interstitial O in a stack of amorphous ZrO2 between TiN(001) electrodes (1.9 Å from the electrode's outer plane at interface 1, 8.6×10¹³ per cm²) was studied in LAK (remark: one site in one model; includes another atom's leaving its site; includes a wider rearrangement of the stack; not checked against measurements), where its E^f at EF of the metal electrode, vs. O2 molecules equals -6.06 eV.
Within r2SCAN, substitutional Al on the Ti site in the TiN(001)/m-HfO2(010)/TiN(001) MIM stack, O-rich by 7.5 per nm² (in the interfacial atomic layer of the electrode at interface 1, 5 N and 1 O nearest neighbours, areal density 9.4×10¹³ cm⁻²) (remark: one site in one model; not checked against measurements) is found to have a defect formation energy with EF at the electrode's Fermi level, referenced to bulk fcc Al and hcp Ti of 1.55 eV.
Within PBEsol, C on O's site in a stack of amorphous HfO2 between Pt(111) electrodes (1.2 Å from the electrode's outer plane at interface 1, at a site bonded to 2 Hf + 1 Pt, 9.9×10¹³ per cm²) (remark: one site in one model; the defect moves or rebonds away from this site; includes another atom's leaving its site; includes a wider rearrangement of the stack; not checked against measurements) is found to have a formation energy for an electron chemical potential equal to the electrode Fermi level, using graphite and gas-phase O2 molecules as references of 2.43 eV.
Within HSE06, interstitial H in an Ru(0001)-electroded amorphous SiO2 stack with an areal O excess of 1.1 nm⁻² (N = 10.5×10¹³ cm⁻², 1.1 Å from the electrode's outermost plane at interface 1) (remark: one site in one model; run without spin; not checked against measurements) is found to have an E^f at EF of the metal electrode, vs. H2 molecules of -0.75 eV.
Within r2SCAN, interstitial H in a Mo(110)/m-HfO2(010)/Mo(110) stack (in the electrode, 3.2 Å from interface 1, 9.4×10¹³ cm⁻²) (remark: one site in one model; not checked against measurements) is found to have an E^f at EF of the metal electrode, vs. H2 molecules of 0.42 eV.
Within LAK, V_O defect in a stack of a-Al2O3 sandwiched between Mo(110) electrodes (site coordinated to 2 Al and 1 Mo, 2.5 Å from the electrode's surface plane at interface 2, 8.9×10¹³ cm⁻²) (remark: one site in one model; not checked against measurements) is found to have an E^f at EF of the metal electrode, vs. O2 molecules of 5.62 eV, a ΔE_scav for O from this site to an interstitial position in the bulk-like part of the electrode (< 0 favourable) of 4.94 eV and an energy to move O from this site to the nearer interface (negative if favorable) of 1.79 eV.
a C vacancy in a stack of amorphous HfO2 between Ti3AlC(001) electrodes (2.0 angstrom beneath interface no. 1 within the electrode, bonding partners 6 Ti, 7.2×10¹³ per square centimetre) was studied in HSE06 (remark: one site in one model; run without spin; not checked against measurements), where its formation energy at the electrode's Fermi level (against graphite) equals 2.72 eV.
Within r2SCAN, Ru on Al's site in a stack of amorphous Al2O3 between Ru(0001) electrodes (site coordinated to 3 O and 2 Ru, 2.0 Å from the electrode's surface plane at interface 1, 10.5×10¹³ cm⁻²) (remark: one site in one model; not checked against measurements) is found to have a formation energy at the electrode's Fermi level (against hcp Ru and fcc Al) of 4.63 eV.
Within HSE06, substitutional Cl_O in the a-Al2O3-based stack between W(110) electrodes, O excess 6.2 nm⁻² (site coordinated to 1 Al and 3 W, 1.8 Å from the electrode's surface plane at interface 1, 8.8×10¹³ cm⁻²) (remark: one site in one model; the defect moves or rebonds away from this site; includes a wider rearrangement of the stack; not checked against measurements) is found to have an E_f at the electrode's EF (Cl2 and O2 molecule references) of 3.30 eV.
a V_O in a TaN(001)-electrode stack of amorphous Al2O3 (in a-Al2O3, 3.9 Å from the outermost atomic plane of the electrode at interface 1, coordinated by 4 Al, 8.0×10¹³ cm⁻²) was studied in HSE06 (remark: one site in one model; includes another atom's leaving its site; includes a wider rearrangement of the stack; not checked against measurements), where its E^f at EF of the metal electrode, vs. O2 molecules equals 6.10 eV and its energy to move O from this site to the nearer interface (negative if favorable) equals 1.05 eV.
interstitial F in a stack of orthorhombic Hf0.5Zr0.5O2 between TiN(111) electrodes with 5.6 more O per nm² (2.4 Å from the electrode's outer plane at interface 1, 6.3×10¹³ per cm²) was studied in PBEsol (remark: one site in one model; not checked against measurements), where its E^f at EF of the metal electrode, vs. F2 molecules equals -3.42 eV.
interstitial H in a stack of monoclinic HfO2(001) between TaC(001) electrodes (3.8 Å inside the electrode from interface 2, 7.5×10¹³ per cm²) was studied in LAK (remark: one site in one model; not checked against measurements), where its E^f at EF of the metal electrode, vs. H2 molecules equals 1.99 eV.
Within HSE06, substitutional N_O in the a-HfO2-based stack between W(110) electrodes, O excess 6.2 nm⁻² (site coordinated to 1 Hf and 2 W, 1.3 Å from the electrode's surface plane at interface 1, 8.8×10¹³ cm⁻²) (remark: one site in one model; not checked against measurements) is found to have an E_f at the electrode's EF (N2 and O2 molecule references) of 1.93 eV.
Within LAK, O_i defect in a TiN(001)/a-SiO2/TiN(001) capacitor stack with an added O areal density of 1.7 nm⁻² (N = 8.6×10¹³ cm⁻², 2.0 Å from the electrode's outermost plane at interface 1) (remark: one site in one model; not checked against measurements) is found to have an E^f at EF of the metal electrode, vs. O2 molecules of -3.99 eV.
a vacancy on an O site in an W(110)/a-SiO2/W(110) stack enriched by 1.8 O atoms per square nanometre (in a-SiO2, 3.8 Å from the outermost atomic plane of the electrode at interface 2, coordinated by 2 Si, 8.8×10¹³ cm⁻²) was studied in HSE06 (remark: one site in one model; includes a wider rearrangement of the stack; not checked against measurements), where its E^f at EF of the metal electrode, vs. O2 molecules equals 5.46 eV, its ΔE_scav for O from this site to an interstitial position in the bulk-like part of the electrode (< 0 favourable) equals 6.33 eV and its energy to move O from this site to the nearer interface (negative if favorable) equals 1.66 eV.
interstitial F in an Mo(110)-electroded amorphous SiO2 stack with an areal O excess of 1.8 nm⁻² (N = 8.9×10¹³ cm⁻², 1.7 Å from the electrode's outermost plane at interface 1) was studied in PBEsol (remark: one site in one model; includes a wider rearrangement of the stack; not checked against measurements), where its E^f at EF of the metal electrode, vs. F2 molecules equals -4.02 eV.